| Compound | Space group | Theory | Remark | Energy of mixing from PbSnS2 and PbSnTe2 in the P4/mmm structure [meV/atom] |
|---|---|---|---|---|
| ordered PbSnTe1.5S0.5 | P4/mmm | MS1 | doubtful: the cell and its end members may not have kept one structure | 60.09 |